Simulation summary

*HCHO → *HCO + *H on Ir(111) predosed with fluorine to 13.6 atoms nm⁻², 1.03 nm² surface supercell
functional: r²SCAN+rVV10//rev-vdW-DF2
remark: the same calculation in rev-vdW-DF2 missed its lab check on clean surfaces' barriers; the clean surface's value is doubtful
coverage-induced shift of the transition-state energy from its clean-surface value, both relative to the gas phase: -0.37 eV

TaN (space group #187), Ru_i defect
functional: r2SCAN
Bader charge on Ru: -0.63 e
local magnetic moment on Ru: 0.0 μB
relaxation volume: 23.3 Å3
shortest Ru-N interatomic distance: 1.92 Å
shortest Ru-Ta interatomic distance: 2.30 Å

alpha-quartz SiO2 (space group P3221), interstitial Pt, net spin 0 μB at charge 0 and 1 μB at charge -1
functional: DD-r²SCAN
remark: one charge is never the lowest (negative U); one vibration describes it poorly; such barriers missed their lab check, and real ones can be far lower
ΔEb for electron capture, q = 0 (classical, from potential energy curves along the configuration coordinate): 0.00 eV
electron capture barrier from Marcus theory (initial charge state 0): 0.00 eV

a-In–Ga–Zn–O with cation ratio In:Ga:Zn = 2:1:2, O atom (neighbours Zn at 2.02 Å (which has 3 O), In at 2.19 Å (6 O), In at 2.22 Å (5 O), In at 2.24 Å (6 O); 3.19 Å from the defect) at interstitial H (charge -1; as H on metal; nearest metals Zn at 1.6 Å, Ga at 1.8 Å, In at 3.0 Å, Zn at 3.5 Å and In at 3.5 Å)
functional: r2SCAN
remark: not checked against measurements; a learned potential made the glass; usually not the lowest form at this charge; includes a lasting rearrangement of the glass; without the cell's charged background, about 0.2 eV higher per unit of positive charge; with the core hole its sign may differ
initial-state O 1s binding energy relative to the average for oxygen in the defect-free film: 0.27 eV
initial-state O 1s core-level shift (CLS) from the same atom's binding energy in the pristine structure: 0.27 eV

SiH2OC(CH3)(CHC(CH3)(O)) adsorbate on the Si-terminated IrSi(011) slab (bulk lattice constants b < a < c)
functional: rev-vdW-DF2
remark: this method missed its lab check; some starts fell apart, so it may be short-lived
formation energy with CH4(g), H2O(g), SiH4(g) and H2(g) as reference species: 1.58 eV

the gas-phase dissociative ionization e⁻ + SiCl2BrI → SiClBrI⁺ + Cl + 2 e⁻
functional: ωB97M-V//ωB97X-D3(BJ)
remark: not checked against measurements
thermochemical threshold Eth(0 K): 12.02 eV

adlayer of Me-amd on Al-terminated RuAl(100), 1.61 nm² cell, Me-amd: N,N'-dimethylacetamidinate
functional: RPBE//rev-vdW-DF2
remark: not checked against measurements
mean energy of formation per adspecies at a surface density of 0.6 nm⁻², relative to CH4(g), NH3(g) and H2(g): 3.81 eV
mean energy of formation per adspecies at a surface density of 1.2 nm⁻², relative to CH4(g), NH3(g) and H2(g): 3.92 eV
mean energy of formation per adspecies at a surface density of 1.9 nm⁻², relative to CH4(g), NH3(g) and H2(g): 3.93 eV
mean energy of formation per adspecies at a surface density of 2.5 nm⁻², relative to CH4(g), NH3(g) and H2(g): 3.98 eV
mean energy of formation per adspecies at a surface density of 3.1 nm⁻², relative to CH4(g), NH3(g) and H2(g): 4.31 eV
mean energy of formation per adspecies at a surface density of 3.7 nm⁻², relative to CH4(g), NH3(g) and H2(g): 4.76 eV

elementary step CH2CHCH* + * → CHCHCH* + H* on C54-TiSi2(111) with Si termination
functional: rev-vdW-DF2
remark: this method missed its lab check; the surface itself rearranges
activation barrier relative to the adsorbed reactant: 0.72 eV